Simulation summary

According to r2SCAN, tetragonal AlMnNi2C (P4/mmm, #123) has a ΔHf of -0.18 eV per atom.
According to OFR2, HfRhGa (P-62m) has a ΔHf of -0.84 eV per atom.
According to r2SCAN, orthorhombic Cu2PbSe2Te (Imm2, #44) has a ΔHf of -0.22 eV per atom.
According to r2SCAN+rVV10, trigonal Nb2MoReSe8 (P3m1, #156) has a ΔHf of -0.72 eV per atom.
At the MACE-MPA-0 (machine-learned potential) level, tetragonal Co2PdSi2 (P4/mbm, #127) shows a ΔHf of -0.51 eV per atom.
At the HSE06+D3(BJ) level, triclinic C42H24N16Se2 (P-1, #2) shows a ΔHf of 0.19 eV per atom.
According to PET-MAD-S 1.6 (machine-learned potential), rhombohedral Ga2Al3NP4 (R3m, #160) has a ΔHf of -0.61 eV per atom.
At the MACE-MPA-0 (machine-learned potential) level, BaMgAuSi2 (I-4m2) shows a ΔHf of -0.44 eV per atom.
According to MACE-MPA-0 (machine-learned potential), tetragonal ZrTi5Fe4Cu2 (I4/mmm, #139) has a ΔHf of -0.24 eV per atom.
According to HSE06, orthorhombic SnTiVN4 (Cmc2_1, #36) has a ΔHf of -0.52 eV per atom.
At the HSE06 level, cubic WZn6 (Fm-3m, #225) shows a ΔHf of 0.05 eV per atom.
According to PET-OMat-S (machine-learned potential), orthorhombic MnFe2Ni2Ir7 (Cmm2, #35) has a ΔHf of -0.05 eV per atom.
According to SOGGA, tetragonal BaCdBiF (P4/nmm, #129) has a ΔHf of -1.73 eV per atom.
According to PET-OMat-S (machine-learned potential), cubic AgPdSn (F-43m, #216) has a ΔHf of -0.21 eV per atom.
According to r2SCAN+rVV10, tetragonal Pb2SnSiP4 (I-4, #82) has a ΔHf of 0.02 eV per atom.
At the GAM level, monoclinic Co2Cu4Al (C2/m, #12) (remark: doubtful: it includes the strain energy of another functional's geometry) shows a ΔHf of 0.05 eV per atom.
At the RPA@r2SCAN level, cubic BaBiN3 (Pm-3m, #221) shows a ΔHf of 0.84 eV per atom.
At the PET-OMAD-S (machine-learned potential) level, Pb3Cd2S2Te3 (Cm) shows a ΔHf of -0.38 eV per atom.
According to r2SCAN, tetragonal Ag2AlTlS4 (I-4, #82) has a ΔHf of -0.57 eV per atom.
At the r2SCAN level, trigonal Co3CuInSb (P3m1, #156) (remark: doubtful) shows a ΔHf of 0.19 eV per atom.
According to PBEsol, tetragonal CoPt6Al (P4/mmm, #123) has a ΔHf of -0.36 eV per atom.
At the vdW-DF-C09 level, orthorhombic Ti2TaMoGe2 (Pmc2_1, #26) (remark: doubtful: it includes the strain energy of another functional's geometry) shows a ΔHf of -0.53 eV per atom.
According to vdW-DF, MnNi6Zn (P4/mmm) (remark: doubtful: it includes the strain energy of another functional's geometry) has a ΔHf of -0.08 eV per atom.
According to MACE-MPA-0 (machine-learned potential), rhombohedral Fe4CoSi2 (R-3m, #166) has a ΔHf of -0.30 eV per atom.